Compound & Symmetry & Case & Method & Remark & Result \\
\hline
MgLu$_2$HfO$_6$ & R3, No. 146 & - & MS0 & - & onset energy of strong light absorption (abs. coeff. 10/μm) 5.593 eV; reflectance R at λ = 589 nm 11.68 %; index of refraction at 589 nm 2.038; optical extinction coefficient at a wavelength of 589 nm 0.000; index of refraction at 193 nm 2.649; optical extinction coefficient at a wavelength of 193 nm 0.924 \\
LuMgSn$_2$ & P4/nmm, No. 129 & - & r2SCAN+D3(BJ) & - & computed energy gap 0.00 eV \\
LaNi3PtAl6 & Amm2 & on the lattice of LaNi3PtGa6 & r2SCAN+rVV10 & - & mean density of states in a window of roughly ±0.4 eV centred on E$_F$ 0.406 states/eV per atom \\
Zr$_3$SSe$_3$Te$_2$ & P3m1, No. 156 & - & vdW-DF-cx & - & average volume per atom 25.6 Å3/atom \\
VPt3 & Pm-3m & +2% biaxial strain in the (001) plane & r²SCAN & doubtful & average v$_F$ 2.880 10⁵ m/s \\
Mn$_2$Fe$_9$Co & P-6m2, No. 187 & - & MEAM (force field) & - & average volume per atom 11.8 Å3/atom \\
MgLi$_2$SiS$_4$ & C2, No. 5 & - & HSE & - & optical transition energy (median) 8.150 eV \\
SrCu2Se4 & I41/a & - & SCAN+rVV10 & - & average volume per atom 24.0 Å3/atom \\